{"compound": "amorphous InGaZnO₄ with a low mass density of 5.53 g cm⁻³", "system": "O atom (bonded to 2 In and 1 Zn at 1.95 to 2.21 Å), melt-quench model no. 7, without defects", "method": "r2SCAN", "remark": "such values missed their lab check; a learned potential made the glass", "electric quadrupole coupling constant C_Q of the O-17 nucleus [MHz]": 4.42, "asymmetry parameter of the nuclear quadrupole interaction": 0.79}